Computed values

## (0 0 1)-oriented tetragonal Au4 La1 surface in I4/mmm, 4.8 Å film
r2SCAN results
remark: doubtful
work function: 3.98 eV

## Nb2Pt2Se3STe4, sheet
LDA results
remark: doubtful
work function: 4.68 eV

## (1 1 0)-oriented cubic Ir1 Sc1 Y1 Zn1 surface in F-43m, 9.5 Å film
r2SCAN+SOC results
work function: 3.35 eV

## CaYCu2Ga4 in Amm2, (110) surface, 5.3 Å film
PBEsol results
work function: 3.93 eV